Simulation summary

Calculations on As$_{7}$Ga$_{5}$In$_{2}$ (space group R3m) with r²SCAN (remark: doubtful: the gap is so narrow that the bands may be inverted) yield an electron effective mass m* of 0.03 m₀. With AM05, we obtain for Cu$_{4}$MgZr (space group F-43m) (remark: doubtful: it includes the strain energy of another functional's geometry) a formation enthalpy of -0.2 eV per atom.